Calculated properties

Calculations on Hf2Ti2SSe7 (P3m1) ((0001)-plane biaxial strain: +1%) with r²SCAN+D3(BJ) yield a strain energy per atom of 1.990 meV per atom and a mean in-plane normal stress in the tension-positive convention of 1.396 GPa.